Simulation summary

r2SCAN meta-GGA run on InPt4Eu (F-43m, #216), (100) slab, outermost layer a half layer of Eu, subsurface 2 Pt finished: WF = 3.4 eV
r2SCAN on a learned potential's paths run on stannite copper cobalt tin sulfide, copper diffusing interstitially, ion charge: 1, path: the easiest that leads in all three directions finished: energy barrier for 3D migration = 0.23 eV
PBE0 run on m-zirconia, scandium incorporated on the zirconium sublattice adjacent to scandium incorporated on the zirconium sublattice finished: (-2/0) charge transition level above the VBM = 1.65 eV
HSE06 hybrid DFT run on MoxCr1−xSi2 (x = 0.238) (P6222, #180), random substitutional alloy finished: energy separation between the VBM and the lowest conduction band at the K point = 1.52 eV